According to r2SCAN+rVV10, FrCmSe2 [R-3m] has a magnitude of the Cm spin magnetic moment with spin-orbit coupling of 6.60 Bohr magnetons.

At the r2SCAN meta-GGA level, Au5ZrSc4 [Pmmm, No. 47] shows a magnitude of the Zr spin magnetic moment with spin-orbit coupling of 0.50 Bohr magnetons and a net spin moment with SOC of 0.81 μB per formula unit.